When diffusion of the interstitial F along the Σ5 (210)[001] symmetric tilt grain boundary in fluorite NiSi2 is calculated with DFT-PBEsol (remark: not checked against measurements; some host atoms leave their sites in the lowest form), the segregation energy from the same defect in bulk NiSi2 (negative if bound) is -1.70 eV.

When diffusion of the Si self-interstitial along the coincidence interface of Si-terminated NiSi2(111) with N-terminated TiN(111) (7:12 lattice match, 10.9° rotation, strains of -2.8% and -2.8% in TiN) is calculated with RPBE (remark: the same calculation in r2SCAN missed its lab check; an idealized interface; the defect's lowest form includes an antisite, and might come apart), the segregation energy from the same defect in bulk NiSi2 (negative if bound) is -3.33 eV.

We ran DFT-r2SCAN on diffusion of the Si vacancy along the coincidence interface of Si-terminated NiSi2(111) with O-terminated α-quartz SiO2(0001) (7:4 lattice match, 19.1° rotation, strains of 2.4% and 2.4% in SiO2) (remark: this method missed its lab check; an idealized interface) and found that its segregation energy from the same defect in bulk NiSi2 (negative if bound) is 0.51 eV.